gaseous c-C5F10 (name: decafluorocyclopentane) was studied in PBE0-D3(BJ)//ωB97X-D3(BJ) (remark: this method's mean absolute error is over its lab check's limit), where its adiabatic electron affinity equals 0.81 eV.